DFT results

crystal; space group; system; method; remark; electron effective mass [mₑ]
Ge3Bi2Te6; R-3m, rhombohedral; under +3.6% shear between [1-100] and [0001]; rev-vdW-DF2; -; 0.11
post-perovskite PtCaO3; -; under +2.25% shear between [100] and [010]; DFT-PBEsol; -; 1.03
C10H18; P21/c, monoclinic; at a pressure of 1 GPa; TM; doubtful; 1.86
Bi2Ge2O7; Fd-3m, cubic; uniaxial [001] strain of +1.2%; DFT-PBEsol; -; 0.57
Ti4Sn3SrO12; Amm2, orthorhombic; -; DFT-r2SCAN; doubtful; 1.31
wurtzite AlP; P63mc, hexagonal; -0.75% equibiaxial strain in (0001); DFT-PBEsol; -; 0.32
ZrS3; Cmcm, orthorhombic; at a pressure of 1.5 GPa; r2SCAN+D3(BJ); -; 0.77
GaTlLi2Se4; I-42m, tetragonal; under +3% shear between [001] and [110]; DFT-PBEsol; -; 0.12
AgYTeSe; P2/m, monoclinic; -; SCAN+rVV10; -; 0.33
C10H10F6ClN2P; C2/m; -; r2SCAN+D3(BJ); doubtful; 3.39
B3 BeTe; -; -; GLLB-SC; -; 0.36
C6H22Br4N2Sn; P-1, triclinic; -; rVV10; -; 0.97